DFT results

| Formula | Space group | System | Theory | Result |
|---|---|---|---|---|
| K2O12Te3Ti | R-3m, rhombohedral | - | r2SCAN | mean atomic volume 14.3 Å³/atom |
| CGeTaV | P-3m1, trigonal | - | r2SCAN | E_form -0.51 eV/atom |
| LiBeSb | P63mc | - | r2SCAN+rVV10 | E_form -0.33 eV/atom |
| LaSi2 | P6/mmm, hexagonal | - | r2SCAN | G-modulus 23 GPa; elastic modulus 64 GPa |
| CuAl2-type FeGe2 | - | dilute Hg impurity | r2SCAN | E_sol(Hg) 1.15 eV; mercury solution energy E_sol at saturation 1.15 eV; lattice volume change per dissolved mercury atom 8.6 Å3 |
| Sr2ZnS3 | Pnma | - | r2SCAN | incompressibility 52 GPa |
| Hf3O10Sr4 | I4/mmm, tetragonal | - | r2SCAN | magnetic moment 0.00 μB/atom |
| Ca5MnO6 | C2/m, monoclinic | - | HSE06 | calculated lowest direct bandgap 4.43 eV; D_calc 3.66 g/cc; formation energy ΔE_cp relative to the most competing phases 23 meV atom⁻¹ |